Relaxed structures from a DFT study of an O vacancy near the interface of HfO2/SiO2 on Si0.75Ge0.25(001) strained to Si

They can include metastable forms and reference structures, such as a clean host or a free molecule. Learned potentials proposed many of the starting structures, and made any amorphous part.

A reaction's end (Ge22H6Hf33O129SSi100), relaxed in r2SCAN:
291
Lattice="10.8885 0 0 0 10.8885 0 1.0626 -0.3853 38.1647" pbc="T T T"
O 2.853 2.775 0.106
O 8.319 8.146 0.145
Si 4.063 3.869 0.214
Si 9.49 9.276 0.185
Si 1.605 1.754 0.326
Si 2.012 7.063 0.281
Si 4.083 9.4 0.271
Si 7.216 6.985 0.39
Si 7.518 1.807 0.476
Si 9.157 3.579 0.478
Ge 2.841 0.065 1.537
Si 0.257 8.144 1.488
Si 8.534 0.059 1.625
Si 5.693 2.782 1.6
Si 3.087 5.516 1.629
Ge 5.6 8.188 1.62
Ge 8.315 5.396 1.726
Ge 0.077 2.762 1.761
Si 4.309 1.384 2.929
Ge 1.57 4.222 2.983
Si 9.82 6.798 2.95
Si 1.532 9.528 2.959
Ge 7.032 9.624 2.954
Si 6.928 4.099 3.127
Si 4.348 6.817 3.102
Si 9.778 1.302 3.169
Ge 2.943 2.746 4.343
Ge 8.413 8.169 4.334
Si 5.626 0.05 4.362
Si 8.358 2.722 4.419
Si 0.214 5.516 4.422
Si 2.923 8.209 4.36
Si 0.272 -0.037 4.459
Si 5.663 5.483 4.505
Si 6.987 1.376 5.743
Si 1.577 6.863 5.743
Si 1.6 1.379 5.791
Si 4.268 4.115 5.771
Si 9.747 4.105 5.768
Si 7.053 6.842 5.814
Si 9.751 9.53 5.76
Si 4.297 9.559 5.757
Ge 8.368 0.012 7.124
Si 0.221 2.743 7.149
Ge 5.621 2.727 7.128
Ge 2.916 5.491 7.148
Si 2.977 0.054 7.154
Si 8.422 5.481 7.159
Si 5.667 8.206 7.156
Ge 11.078 8.158 7.155
Si 9.746 1.38 8.514
Si 1.555 4.116 8.537
Ge 7.006 4.128 8.525
Si 4.324 6.829 8.533
Ge 1.576 9.578 8.526
Si 4.305 1.383 8.573
Si 9.734 6.811 8.584
Si 7.02 9.547 8.551
Si 5.702 0.042 9.921
Si 11.047 0.013 9.899
Ge 8.362 2.707 9.935
Si 2.962 2.805 9.889
Si 5.64 5.476 9.931
Si 11.106 5.463 9.934
Ge 2.966 8.185 9.94
Si 8.37 8.191 9.932
Si 1.569 1.406 11.116
Si 9.71 4.124 11.26
Si 1.568 6.82 11.319
Si 6.991 6.834 11.278
Si 4.373 9.579 11.268
Si 9.702 9.55 11.339
Si 7.005 1.354 11.393
Si 4.323 4.125 11.351
Ge 2.971 0.12 12.498
Ge 11.069 2.677 12.512
Si 2.981 5.539 12.694
Ge 8.337 5.475 12.68
Ge 5.675 8.195 12.727
Si 11.109 8.202 12.675
Si 8.344 -0.02 12.786
Si 5.662 2.739 12.768
Ge 1.566 4.078 13.87
Si 1.664 9.613 13.869
Si 9.788 1.332 14.019
Si 4.291 1.334 14.081
Si 9.764 6.833 14.059
Si 7.034 4.078 14.172
Si 4.211 6.955 14.183
Ge 6.985 9.547 14.335
Si 2.642 2.514 15.223
Si 10.941 5.213 15.243
Si 0.541 0.201 15.269
Si 8.762 2.93 15.344
Si 5.785 5.708 15.373
Si 3.237 8.799 15.401
H 7.066 6.793 15.537
Si 5.042 10.441 15.451
Si 8.305 7.907 15.566
O 1.568 1.39 15.735
O 9.839 4.1 15.786
H 0.827 5.839 16.332
O 3.086 3.348 16.537
O 11.101 10.268 16.645
O 8.299 2.099 16.666
H 5.332 0.01 16.836
O 2.37 8.681 16.803
O 5.311 5.588 16.906
O 8.755 7.938 17.125
O 6.524 3.529 17.749
Si 1.187 9.422 17.667
Si 7.899 2.726 18.124
Si 2.651 3.415 18.107
O 10.084 5.909 18.137
O 1.127 4.013 18.231
Si 5.443 4.638 18.233
O 11.11 8.31 18.324
Si 9.736 7.467 18.381
O 9.256 3.503 18.592
O 2.756 1.937 18.717
O 3.922 4.267 18.692
Si 10.544 4.496 18.822
O 1.847 10.363 18.785
S 4.896 8.324 18.999
O 7.411 1.655 19.19
H 4.053 7.33 19.331
O 6.175 5.355 19.451
Si 2.089 0.818 19.677
O 8.973 7.702 19.789
O 0.634 1.432 20.07
O 6.777 10.202 20.21
O 10.731 4.733 20.385
O 9.201 0.414 20.533
Si 7.591 0.664 20.464
O 2.948 0.56 21.001
Si 6.41 5.104 21.031
Si 10.458 1.119 21.226
Hf 5.867 8.771 21.235
O 7.849 4.475 21.367
Si 9.13 7.997 21.394
O 5.259 4.088 21.587
O 6.307 6.591 21.673
O 3.277 5.755 21.833
O 10.296 8.972 21.75
O 7.162 1.317 21.863
Hf 9.749 4.495 22.044
O 10.096 2.461 22.121
O 7.745 8.513 22.131
O 9.314 6.591 22.244
O 4.172 8.231 22.236
O 2.828 3.127 22.315
O 1.56 7.704 22.283
Si 3.878 4.337 22.361
O 11.076 0.289 22.47
Si 3.003 7.159 22.583
O 5.224 10.411 22.692
Hf 3.197 0.977 22.935
O 11.332 4.852 23.324
Hf 0.673 9.224 23.27
Hf 7.537 6.647 23.471
O 2.543 9.956 23.478
Hf 6.533 0.839 23.673
O 4.891 2.005 23.761
O 1.628 1.783 23.92
O 3.836 4.569 24.017
O 6.477 4.987 23.989
Hf 10.457 1.52 24.129
O 8.879 4.844 24.115
O 8.438 1.962 24.209
O 3.305 7.139 24.248
Hf 4.47 9.169 24.238
Hf 1.851 3.794 24.343
O 5.871 7.565 24.277
O 11.459 7.808 24.807
Hf 10.426 6.023 24.908
O 8.71 7.428 24.948
O 10.632 10.564 24.878
O 6.269 10.096 24.981
O 3.757 0.323 25.215
Hf 7.523 3.58 25.163
Hf 5.037 5.884 25.165
O 11.005 3.059 25.419
O 6.569 1.629 25.696
O 1.361 5.457 25.669
Hf 4.539 2.19 25.88
O 2.716 3.004 26.083
O 5.6 3.984 26.107
Hf 2.158 7.295 26.16
O 3.708 8.758 26.16
O 6.695 6.241 26.517
O 3.759 5.996 26.689
O 8.606 9.738 26.681
O 9.763 5.969 26.779
Hf 6.824 -0.267 26.864
Hf 8.286 7.556 26.938
Hf 10.526 10.392 26.932
O 1.456 0.752 26.993
O 1.274 9.091 27.024
Hf 3.029 10.449 27.035
O 7.995 3.719 27.069
O 9.931 1.425 27.18
Hf 0.942 2.694 27.314
O 4.687 0.867 27.519
O 6.473 8.808 27.702
Hf 6.506 4.878 28.06
O 1.95 6.887 28.244
O 9.969 7.912 28.185
O 7.265 1.086 28.333
O 10.383 3.879 28.365
Hf 8.871 2.454 28.519
O 2.229 3.776 28.495
O 4.897 3.636 28.629
Hf 3.376 5.455 28.657
O 8.018 6.131 28.733
Hf 9.948 5.825 28.905
O 5.222 6.365 29.022
O 2.777 9.693 29.007
O 10.62 10.309 29.026
Hf 0.833 8.483 29.122
Hf 5.594 1.83 29.349
O 0.93 1.836 29.512
Hf 5.761 8.311 29.532
O 7.294 3.418 29.561
O 5.4 10.461 29.835
O 3.725 1.476 30.066
O 11.062 6.912 30.28
O 9.273 1.842 30.428
Hf 2.362 2.943 30.358
O 7.381 8.2 30.514
O 2.906 5.089 30.554
Hf 10.897 0.462 30.73
Hf 3.586 10.33 30.667
O 9.533 4.627 30.905
O 4.396 8.439 31.044
O 0.937 9.334 31.036
O 5.854 2.461 31.401
Hf 7.926 3.204 31.537
O 1.947 0.826 31.769
O 1.057 3.658 31.817
Si 10.577 4.472 32.116
Si 7.71 8.384 32.082
O 3.503 3.351 32.237
O 7.075 4.892 32.228
Hf 11.163 7.837 32.274
O 9.886 0.058 32.435
O 2.388 7.183 32.422
O 9.169 7.822 32.358
O 7.459 9.927 32.479
Hf 2.51 5.154 32.609
Si 4.835 2.569 32.669
O 7.817 1.682 32.803
O 11.23 5.784 32.784
O 6.501 7.561 32.896
O 3.216 9.809 32.867
Si 8.415 0.218 33.076
O 4.262 1.096 33.074
O 4.726 5.914 33.099
Hf 4.056 7.924 33.096
Si 2.752 0.446 33.15
O 9.766 3.556 33.226
Si 6.375 5.91 33.23
O 5.446 3.295 34.003
O 11.206 8.691 34.08
O 1.929 0.756 34.474
O 2.436 5.161 34.584
O 8.272 0.037 34.707
O 7.19 5.818 34.65
Si 9.982 3.411 34.875
O 3.424 7.582 34.974
O 11.509 2.864 35.23
O 8.796 2.484 35.436
O 9.64 4.888 35.43
O 9.267 7.447 35.404
O 3.492 2.522 35.504
Si 5.118 2.775 35.522
Si 10.769 8.113 35.505
Si 1.959 1.942 35.581
Si 8.492 6.038 35.6
Si 2.446 6.422 35.586
Si 7.81 1.215 35.704
O 6.197 1.545 35.677
O 11.831 6.959 35.9
O 5.453 3.774 36.779
O 10.819 9.197 36.759
O 1.862 1.256 37.054
O 2.86 5.851 37.066
O 7.875 5.972 37.11
O 8.125 0.748 37.218
H 5.8 9.591 37.234
H 10.736 3.644 37.338
O 4.026 7.92 37.973

A reaction's end (Ge22H6Hf33O129SSi100), relaxed in HSE06:
291
Lattice="10.8885 0 0 0 10.8885 0 1.0626 -0.3853 38.1647" pbc="T T T"
O 2.839 2.764 0.11
Si 4.045 3.856 0.235
O 8.307 8.139 0.154
Si 9.476 9.267 0.209
Si 1.595 1.743 0.341
Si 1.996 7.065 0.299
Si 4.061 9.396 0.287
Si 7.201 6.984 0.408
Si 7.494 1.799 0.505
Si 9.128 3.564 0.503
Si 0.24 8.138 1.509
Si 8.512 0.049 1.642
Ge 2.824 0.058 1.557
Si 5.671 2.774 1.624
Si 3.068 5.51 1.64
Ge 5.579 8.182 1.632
Ge 8.295 5.39 1.742
Ge 0.059 2.753 1.769
Si 4.288 1.377 2.948
Ge 1.548 4.218 2.993
Si 9.802 6.79 2.965
Si 1.511 9.524 2.978
Ge 7.01 9.616 2.971
Si 6.907 4.095 3.143
Si 4.329 6.808 3.115
Si 9.759 1.293 3.18
Ge 8.39 8.159 4.345
Si 5.604 0.043 4.375
Ge 2.92 2.741 4.354
Si 8.34 2.717 4.426
Si 0.192 5.509 4.434
Si 2.904 8.204 4.369
Si 0.251 -0.042 4.473
Si 5.644 5.48 4.518
Si 6.966 1.372 5.746
Si 1.555 6.859 5.748
Si 1.578 1.375 5.805
Si 4.247 4.112 5.776
Si 9.726 4.1 5.778
Si 7.032 6.837 5.832
Si 9.728 9.523 5.764
Si 4.274 9.554 5.768
Ge 8.344 0.005 7.124
Ge 5.6 2.725 7.13
Ge 2.895 5.488 7.149
Si 2.956 0.051 7.163
Si 0.199 2.74 7.159
Si 8.404 5.476 7.171
Si 5.642 8.204 7.168
Ge 11.055 8.154 7.157
Si 9.722 1.371 8.513
Si 1.537 4.116 8.541
Ge 6.984 4.122 8.532
Si 4.295 6.825 8.538
Ge 1.549 9.575 8.531
Si 4.283 1.385 8.577
Si 9.718 6.809 8.594
Si 6.995 9.549 8.557
Si 11.016 0.007 9.9
Si 5.681 0.052 9.925
Ge 8.338 2.689 9.936
Si 2.944 2.809 9.892
Si 5.613 5.473 9.928
Si 11.102 5.467 9.941
Ge 2.93 8.177 9.946
Si 8.344 8.189 9.929
Si 1.542 1.406 11.102
Si 9.696 4.118 11.232
Si 4.347 9.577 11.247
Si 6.962 6.834 11.264
Si 9.671 9.547 11.34
Si 6.981 1.354 11.415
Si 4.302 4.13 11.357
Si 1.548 6.818 11.356
Ge 2.941 0.114 12.477
Ge 11.05 2.682 12.5
Ge 8.324 5.461 12.635
Si 2.998 5.558 12.724
Ge 5.642 8.204 12.701
Si 11.042 8.183 12.693
Si 8.306 -0.044 12.8
Si 5.656 2.77 12.782
Si 1.615 9.61 13.843
Ge 1.545 4.098 13.854
Si 4.269 1.338 14.044
Si 9.748 1.342 13.997
Si 9.652 6.836 14.069
Si 7.002 4.159 14.177
Si 4.28 6.937 14.217
Ge 6.981 9.468 14.341
Si 0.513 0.225 15.232
Si 2.623 2.514 15.184
Si 10.888 5.229 15.2
Si 8.721 2.965 15.295
Si 3.202 8.787 15.341
Si 6.089 5.99 15.438
Si 5.017 10.424 15.376
Si 7.99 7.6 15.586
O 1.546 1.402 15.701
O 9.821 4.097 15.772
H 0.763 5.852 16.3
O 3.09 3.309 16.519
O 8.255 2.139 16.629
O 11.086 10.32 16.632
H 5.278 -0.018 16.774
O 2.347 8.69 16.78
O 5.46 5.686 16.942
O 8.592 7.793 17.139
Si 1.143 9.428 17.613
O 6.554 3.546 17.886
Si 7.928 2.705 18.11
Si 2.666 3.41 18.073
O 1.151 4.019 18.232
Si 5.465 4.682 18.209
O 10.09 5.897 18.177
O 11.022 8.332 18.245
Si 9.669 7.448 18.327
H 5.778 7.799 18.447
O 9.29 3.459 18.599
O 3.936 4.289 18.632
O 2.747 1.945 18.734
Si 10.563 4.476 18.808
O 1.84 10.328 18.773
S 4.724 8.408 19.016
O 7.474 1.565 19.133
H 4.06 7.254 19.196
O 6.084 5.467 19.472
Si 2.07 0.8 19.647
O 8.963 7.703 19.788
O 0.61 1.382 20.06
O 6.762 10.127 20.16
Si 7.59 0.603 20.421
O 10.744 4.686 20.384
O 9.188 0.332 20.57
O 2.936 0.549 20.98
Si 6.409 5.136 21.02
Si 10.443 1.077 21.22
O 7.843 4.491 21.326
Si 9.172 7.972 21.381
Hf 5.965 8.793 21.387
O 5.271 4.121 21.598
O 6.35 6.621 21.684
O 7.126 1.252 21.813
O 3.277 5.758 21.836
O 10.339 8.934 21.754
Hf 9.746 4.471 22.015
O 10.074 2.426 22.105
O 9.319 6.568 22.235
O 4.176 8.223 22.186
O 7.818 8.526 22.177
O 2.842 3.136 22.313
O 1.576 7.698 22.297
Si 3.885 4.347 22.363
O 11.079 0.274 22.474
Si 3.019 7.164 22.582
O 5.378 10.288 22.697
Hf 3.142 1.008 22.91
O 11.305 4.825 23.326
Hf 0.693 9.222 23.275
O 2.578 9.956 23.443
Hf 7.567 6.627 23.493
Hf 6.571 0.838 23.668
O 4.881 1.93 23.722
O 1.607 1.804 23.89
O 3.841 4.572 24.015
O 6.477 4.988 23.996
Hf 10.45 1.525 24.119
O 8.869 4.852 24.118
O 8.423 1.962 24.185
O 3.329 7.16 24.244
O 5.883 7.574 24.258
Hf 4.462 9.171 24.264
Hf 1.847 3.811 24.352
O 11.47 7.81 24.811
Hf 10.427 6.024 24.907
O 10.643 10.581 24.881
O 8.727 7.424 24.953
O 6.241 10.129 25.018
O 3.729 0.311 25.222
Hf 7.511 3.586 25.178
Hf 5.046 5.887 25.172
O 11.01 3.046 25.42
O 1.369 5.462 25.647
O 6.568 1.653 25.674
Hf 4.534 2.169 25.855
O 2.715 2.993 26.067
O 5.59 3.981 26.101
Hf 2.161 7.297 26.175
O 3.707 8.759 26.172
O 6.702 6.24 26.509
O 3.758 6.003 26.686
O 8.612 9.745 26.68
O 9.78 5.978 26.78
Hf 6.83 -0.264 26.89
Hf 10.533 10.404 26.942
O 1.459 0.751 27.006
Hf 8.299 7.559 26.951
O 1.28 9.097 27.032
O 7.987 3.727 27.077
Hf 3.025 10.45 27.059
O 9.934 1.433 27.196
Hf 0.942 2.69 27.328
O 4.691 0.882 27.504
O 6.498 8.812 27.716
Hf 6.514 4.892 28.071
O 1.952 6.887 28.24
O 9.973 7.912 28.189
O 7.259 1.112 28.329
O 10.385 3.887 28.365
Hf 8.873 2.467 28.535
O 2.239 3.769 28.49
O 4.908 3.664 28.645
Hf 3.383 5.45 28.664
O 8.026 6.148 28.723
Hf 9.957 5.832 28.913
O 5.222 6.38 29.017
O 2.776 9.699 29.027
O 10.626 10.308 29.024
Hf 0.834 8.487 29.134
Hf 5.595 1.852 29.358
O 0.926 1.844 29.518
Hf 5.768 8.322 29.548
O 7.3 3.431 29.57
O 5.402 10.471 29.815
O 3.73 1.488 30.06
O 11.067 6.914 30.276
O 9.268 1.842 30.427
Hf 2.358 2.949 30.367
O 2.895 5.084 30.547
O 7.382 8.211 30.53
Hf 10.893 0.461 30.738
Hf 3.603 10.347 30.68
O 9.545 4.62 30.919
O 0.908 9.335 31.041
O 4.413 8.464 31.055
O 5.857 2.466 31.406
Hf 7.93 3.212 31.557
O 1.948 0.823 31.762
O 1.066 3.66 31.829
Si 10.586 4.469 32.133
Si 7.718 8.388 32.096
O 3.513 3.363 32.226
O 7.075 4.895 32.244
Hf 11.165 7.84 32.297
O 9.885 0.071 32.437
O 2.401 7.19 32.422
O 9.175 7.822 32.353
O 7.471 9.928 32.492
Hf 2.52 5.163 32.621
Si 4.833 2.573 32.673
O 7.822 1.682 32.798
O 11.244 5.787 32.777
O 6.512 7.565 32.906
O 3.214 9.817 32.862
O 4.253 1.096 33.046
Si 8.42 0.223 33.09
O 4.736 5.93 33.104
Hf 4.06 7.931 33.118
Si 2.745 0.451 33.151
O 9.778 3.561 33.242
Si 6.384 5.917 33.247
O 5.431 3.287 34.012
O 11.189 8.691 34.093
O 1.922 0.764 34.467
O 2.445 5.181 34.584
O 8.274 0.045 34.714
O 7.193 5.825 34.66
Si 9.987 3.409 34.899
O 3.427 7.59 34.977
O 11.512 2.862 35.243
O 8.8 2.476 35.434
O 9.631 4.884 35.441
O 9.269 7.439 35.41
O 3.49 2.506 35.499
Si 5.113 2.764 35.537
Si 10.762 8.115 35.526
Si 1.958 1.932 35.597
Si 8.49 6.038 35.623
Si 2.45 6.433 35.6
Si 7.81 1.216 35.721
O 6.2 1.542 35.667
O 11.834 6.965 35.888
O 5.443 3.753 36.795
O 10.812 9.185 36.779
O 1.867 1.237 37.056
O 2.851 5.863 37.073
O 7.868 5.976 37.12
O 8.113 0.76 37.231
H 5.774 9.585 37.246
H 10.683 3.612 37.348
O 4.001 7.923 37.986

A reaction's end (Ge22H6Hf33O129SSi100), relaxed in HSE06:
291
Lattice="10.8885 0 0 0 10.8885 0 1.0626 -0.3853 38.1647" pbc="T T T"
O 2.807 2.762 0.105
Si 4.014 3.852 0.24
O 8.272 8.141 0.151
Si 9.445 9.264 0.215
Si 1.564 1.741 0.339
Si 1.961 7.057 0.302
Si 4.023 9.391 0.288
Si 7.171 6.982 0.409
Si 7.463 1.797 0.505
Si 9.093 3.563 0.505
Si 0.202 8.127 1.511
Si 8.475 0.044 1.642
Ge 2.784 0.052 1.557
Si 5.634 2.764 1.622
Si 3.029 5.502 1.641
Ge 5.541 8.174 1.63
Ge 8.256 5.386 1.745
Ge 10.911 2.745 1.767
Si 4.247 1.372 2.946
Ge 1.507 4.212 2.993
Si 9.76 6.787 2.968
Si 1.469 9.517 2.976
Ge 6.969 9.612 2.967
Si 6.864 4.086 3.14
Si 4.287 6.801 3.113
Si 9.718 1.287 3.179
Ge 8.345 8.156 4.345
Si 5.559 0.035 4.371
Ge 2.876 2.733 4.353
Si 8.294 2.708 4.423
Si 0.147 5.501 4.433
Si 2.86 8.194 4.366
Si 5.595 5.465 4.514
Si 0.205 10.835 4.472
Si 6.917 1.364 5.743
Si 1.508 6.851 5.746
Si 1.53 1.366 5.798
Si 4.197 4.102 5.78
Si 9.676 4.092 5.772
Si 6.979 6.827 5.818
Si 4.228 9.546 5.76
Si 9.681 9.516 5.771
Ge 8.289 -0.002 7.126
Ge 5.551 2.712 7.132
Si 11.033 2.728 7.149
Si 2.906 0.039 7.152
Ge 2.838 5.475 7.151
Si 8.35 5.472 7.157
Ge 11.008 8.142 7.162
Si 5.586 8.186 7.155
Si 9.664 1.372 8.51
Si 1.472 4.102 8.538
Ge 6.931 4.128 8.521
Si 4.231 6.823 8.535
Si 6.944 9.518 8.542
Ge 1.502 9.572 8.527
Si 4.23 1.365 8.571
Si 9.661 6.791 8.59
Si 5.62 0.004 9.902
Si 10.957 -0.001 9.886
Ge 8.292 2.714 9.928
Si 2.876 2.785 9.876
Si 11.026 5.441 9.946
Si 5.552 5.474 9.914
Si 8.297 8.175 9.927
Ge 2.865 8.168 9.955
Si 1.468 1.394 11.099
Si 6.935 1.328 11.336
Si 4.226 4.123 11.317
Si 9.635 4.115 11.287
Si 1.449 6.814 11.347
Si 6.912 6.819 11.258
Si 9.632 9.535 11.335
Si 4.295 9.551 11.265
Ge 2.846 0.078 12.465
Ge 10.997 2.655 12.539
Si 8.288 -0.003 12.744
Si 5.565 2.694 12.666
Si 2.898 5.541 12.678
Ge 8.243 5.472 12.685
Ge 5.627 8.188 12.717
Si 10.952 8.16 12.736
Ge 1.462 4.117 13.879
Si 1.577 9.558 13.876
Si 4.166 1.351 13.98
Si 9.737 1.281 14.058
Si 6.92 3.985 14.067
Si 4.186 6.902 14.146
Si 9.506 6.888 14.168
Ge 6.967 9.575 14.277
Si 2.571 2.532 15.191
Si 10.778 5.25 15.203
Si 0.531 0.158 15.317
Si 8.658 2.923 15.29
Si 5.779 5.631 15.286
H 7.034 6.508 15.295
Si 3.255 8.777 15.314
Si 4.978 10.485 15.302
O 1.514 1.402 15.716
O 9.707 4.105 15.751
Si 8.106 8.054 15.86
H 0.679 5.822 16.313
O 3.086 3.286 16.535
O 8.162 2.168 16.649
H 5.19 0.097 16.686
O 11.242 10.25 16.748
O 5.337 5.393 16.835
O 2.529 8.665 16.807
O 9.22 8.052 17.081
S 6.385 8.325 17.189
Si 1.369 9.386 17.697
Si 2.652 3.394 18.087
O 6.519 3.49 18.111
H 6.663 7.366 18.092
Si 7.921 2.685 18.16
O 1.131 3.977 18.217
O 10.151 5.912 18.239
Si 5.403 4.638 18.251
Si 9.966 7.506 18.408
O 11.388 8.263 18.476
O 9.287 3.466 18.601
O 3.887 4.267 18.706
O 2.76 1.948 18.768
Si 10.574 4.459 18.823
O 2.08 10.311 18.815
O 7.572 1.47 19.135
O 6.019 5.563 19.434
Si 2.146 0.785 19.685
O 9.121 7.762 19.8
O 0.631 1.264 20.052
O 6.732 10.076 20.173
Si 7.61 0.536 20.436
O 10.781 4.633 20.401
O 9.201 0.236 20.643
O 2.998 0.594 21.035
Si 6.425 5.176 20.962
Si 10.469 1.018 21.229
O 7.862 4.519 21.251
Si 9.249 7.979 21.404
Hf 6.039 8.793 21.469
O 5.304 4.162 21.58
O 6.413 6.647 21.659
O 7.138 1.212 21.816
O 3.282 5.763 21.838
O 10.385 8.949 21.833
Hf 9.751 4.442 22.005
O 4.193 8.229 22.048
O 10.086 2.391 22.081
O 9.362 6.555 22.229
O 7.891 8.533 22.208
O 2.886 3.15 22.341
O 1.597 7.709 22.324
Si 3.921 4.372 22.358
O 11.145 0.28 22.503
Si 3.057 7.193 22.541
O 5.463 10.256 22.75
Hf 3.176 1.039 22.949
O 11.314 4.801 23.323
Hf 0.751 9.237 23.316
Hf 7.617 6.625 23.487
O 2.652 9.958 23.458
Hf 6.621 0.846 23.696
O 4.931 1.934 23.742
O 1.634 1.826 23.909
O 3.881 4.601 24.012
O 6.506 5.003 23.99
Hf 10.484 1.543 24.12
O 8.891 4.858 24.114
O 8.451 1.982 24.181
O 3.39 7.211 24.214
O 5.921 7.602 24.207
Hf 4.488 9.193 24.299
Hf 1.885 3.833 24.35
O 11.501 7.823 24.838
Hf 10.461 6.029 24.9
O 8.763 7.43 24.947
O 10.676 10.607 24.899
O 6.26 10.151 25.066
O 3.752 0.333 25.244
Hf 7.536 3.604 25.186
Hf 5.079 5.916 25.155
O 11.038 3.064 25.429
O 1.411 5.482 25.63
O 6.61 1.674 25.698
Hf 4.572 2.187 25.879
O 2.752 3.01 26.066
O 5.621 4.007 26.099
Hf 2.195 7.313 26.183
O 3.745 8.774 26.197
O 6.729 6.266 26.495
O 3.791 6.021 26.676
O 8.644 9.758 26.688
O 9.817 5.989 26.773
Hf 6.864 -0.251 26.926
Hf 8.334 7.573 26.947
O 1.489 0.769 27.021
O 1.315 9.117 27.042
Hf 10.561 10.423 26.956
O 8.017 3.75 27.082
Hf 3.053 10.469 27.082
O 9.958 1.45 27.21
Hf 0.965 2.706 27.327
O 4.724 0.897 27.52
O 6.535 8.819 27.73
Hf 6.539 4.913 28.062
O 1.979 6.897 28.237
O 10.007 7.924 28.186
O 7.291 1.132 28.354
O 10.415 3.907 28.369
Hf 8.902 2.491 28.549
O 2.266 3.776 28.488
O 4.934 3.676 28.629
Hf 3.409 5.456 28.659
O 8.053 6.168 28.709
Hf 9.983 5.849 28.914
O 5.245 6.39 29.014
O 2.798 9.714 29.045
O 10.648 10.32 29.033
Hf 0.86 8.502 29.144
Hf 5.62 1.876 29.367
O 0.939 1.858 29.521
O 7.319 3.455 29.574
Hf 5.787 8.328 29.555
O 5.431 10.481 29.818
O 3.752 1.505 30.062
O 11.092 6.926 30.277
O 9.29 1.864 30.437
Hf 2.372 2.96 30.369
O 2.917 5.095 30.541
O 7.397 8.203 30.537
Hf 10.911 0.474 30.748
Hf 3.638 10.365 30.692
O 9.556 4.643 30.914
O 4.434 8.478 31.063
O 0.913 9.348 31.051
O 5.867 2.491 31.41
Hf 7.944 3.231 31.564
O 1.962 0.838 31.76
O 1.074 3.679 31.824
Si 10.595 4.487 32.129
Si 7.727 8.393 32.103
O 3.517 3.374 32.227
O 7.082 4.912 32.242
Hf 11.173 7.855 32.308
O 9.893 0.084 32.44
O 2.409 7.206 32.422
O 9.184 7.828 32.361
O 7.481 9.937 32.482
Hf 2.529 5.178 32.618
Si 4.84 2.59 32.675
O 7.825 1.691 32.791
O 11.253 5.801 32.779
O 6.518 7.577 32.915
O 3.226 9.831 32.865
O 4.263 1.108 33.038
Si 8.424 0.233 33.087
O 4.739 5.942 33.099
Hf 4.066 7.943 33.127
Si 2.754 0.464 33.151
O 9.777 3.576 33.231
Si 6.386 5.928 33.247
O 5.429 3.303 34.016
O 11.186 8.706 34.1
O 1.92 0.772 34.459
O 2.448 5.188 34.578
O 8.267 0.051 34.708
O 7.187 5.827 34.662
Si 9.98 3.417 34.892
O 3.427 7.592 34.981
O 11.505 2.869 35.233
O 8.791 2.483 35.42
O 9.626 4.89 35.435
O 9.262 7.442 35.408
O 3.481 2.511 35.492
Si 5.104 2.772 35.539
Si 10.754 8.12 35.53
Si 1.948 1.939 35.593
Si 8.483 6.042 35.624
Si 2.444 6.435 35.6
Si 7.801 1.224 35.714
O 6.191 1.549 35.658
O 11.828 6.969 35.879
O 5.425 3.754 36.801
O 10.796 9.183 36.787
O 1.846 1.24 37.047
O 2.832 5.856 37.071
O 7.854 5.972 37.116
O 8.099 0.765 37.222
H 5.734 9.58 37.246
H 10.646 3.607 37.348
O 3.96 7.92 37.987
